Computed values

Calculations on the Li–vacancy complex (Li_Ga–V_O) in monoclinic Ga2O3 (charge +2, spin 1, on the Ga site with 4 O at a mean 1.84 Å and the O site with 3 Ga at a mean 1.91 Å, about Cs symmetry, nucleus: Li with 3 O at 1.76 to 1.84 Å, part of the defect, 1.84 Å from the atom with the most spin) with HSE06 yield a ⁷Li isotropic hyperfine coupling constant of -4.76 MHz, an axial component b of the ⁷Li hyperfine tensor (A∥ = A_iso + 2b) of 1.88 MHz, an e²qQ/h for ⁷Li of -0.40 MHz, a η_EFG of 0.56, a Voronoi spin population of the atom of -0.006 electrons and an integrated s spin density inside the atomic PAW sphere of -0.001 electrons.